Within HSE06, La2Sc in Cmcm is found to have a volume per atom of 34.0 A^3/atom.

CuZnSn2O6 in R3 was studied in SevenNet-l3i5 (machine-learned potential) (remark: doubtful: the cell is unstable against strain in DFT), where its elastic stiffness constant C11 equals 235.9 GPa, its elastic stiffness constant C12 equals 156.9 GPa, its elastic stiffness constant C13 equals 92.41 GPa, its elastic stiffness constant C33 equals 186.8 GPa and its elastic stiffness constant C44 equals -18.29 GPa.

AuCuSc2Te4 in I-42m was studied in HSE06, where its calculated bandgap energy equals 1.68 eV.

Al7PSb6 in I-4m2 was studied in rev-vdW-DF2 (remark: doubtful: it includes the strain energy of another functional's geometry), where its formation enthalpy equals -0.20 eV atom⁻¹.

As measured, CdSnAs2 (I-42d) has a band gap of 0.26 eV (chalcopyrite, 0 K). Within HSEsol, chalcopyrite CdSnAs2 is found to have a calculated bandgap energy of 0.18 eV.

Measurements on Al0.5In0.5N (alloy, wurtzite, P63mc) find an optical gap of 2.56 eV (film, sputtered on sapphire, degenerate n-type 10^20-10^21 cm-3, Burstein-Moss shifted). InAlN2 in P3m1 (biaxial ε∥ = -0.5%, (11-20) plane) was studied in HSE06, where its calculated Eg (direct) equals 2.123 eV.

CoNi5 in Cmmm (lattice fixed to that of CoCu5) was studied in PBEsol, where its density of states within about 0.2 eV of the Fermi energy equals 1.492 states/eV per atom, its degree of spin polarisation around EF equals -76.85 % and its maximum local spin moment equals 1.827 μB.

Within HISS, Pb4CdS3Se2 in I4mm is found to have a volume per atom of 26.4 A^3/atom.

Within GFN1-xTB (tight binding), Al5P4As in I-4m2 is found to have a volume per atom of 21.5 A^3/atom.

Within r2SCAN, Ru2Ni in P-3m1 (+1.6% biaxial strain in the (0001) plane) is found to have a room-temperature resistivity of 19.6 uOhm cm.

Within LDA, HgZn2Te3 in P3m1 is found to have a calculated bandgap energy of 0.00 eV.

Within PBEsol, Ge7C in Amm2 (+1.6% equibiaxial strain in (001), other strain components zero) is found to have a density of states within about 0.2 eV of the Fermi energy of 0.146 states/eV per atom, a strain energy per atom of 5.459 meV atom⁻¹ and a ⟨σ∥⟩ (tension positive) of 2.649 GPa.

Within r2SCAN, HgIn2Te3Se in Cm is found to have a formation enthalpy of -0.44 eV atom⁻¹.

Within PBEsol, CsRb2Au3Bi2 in R-3m (remark: doubtful) is found to have a mean clamped-ion dielectric constant of 10.79 and an isotropically averaged refractive index n(λ → ∞) of 3.285.

Ti2ZrNi in P4/mmm was studied in PBEsol+DMFT, where its maximum PM-phase persistent d-shell moment equals 0.161 μB, its largest unscreened (instantaneous) d-shell local moment equals 1.655 μB and its effective mass enhancement equals 1.218.

Lu2Sc2S4BrCl3 in Fmm2 was studied in optB86b-vdW (remark: doubtful), where its hole effective mass mh* harmonically averaged over directions equals 0.643 mₑ.